PBEsol run on NbSnSSe3 (P3m1) finished: calculated energy gap = 0.00 eV
SG4 run on Al3B3As4Sb2 (#156) finished: V/N = 19.5 Å³/atom